{"compound": "La,Ti-codoped m-Hf0.5Zr0.5O2 (P21/c), 6.25% La and 3.12% Ti per cation site, compensating V_O on 1.56% of O sites", "system": "zero pressure, one Zr15Hf14La2TiO63 SQS", "method": "r2SCAN+rVV10", "average clamped static dielectric constant": 19.6, "smallest eigenvalue of the static ε_r tensor at zero strain change": 16.5, "intermediate principal static κ at fixed strain": 20.2, "greatest principal value of the static relative permittivity tensor at zero strain change": 21.9}